Calculated properties

Within optB88-vdW//rev-vdW-DF2, breakdown of CH₃C(CH)O already adsorbed on ruthenium (0001) into CH₃CO* and CH* (remark: not checked against measurements) is found to have an energy of reaction with all species adsorbed separately of -0.22 eV. Within optB88-vdW//rev-vdW-DF2, breakdown of Mo(CH₃)I₃ already adsorbed on molybdenum (110) into MoI₃* and CH₃* (remark: this method puts whole depositions too far uphill; a bond is so stretched that an adsorbate may be little more than its pieces) is found to have an energy of reaction with all species adsorbed separately of -0.48 eV.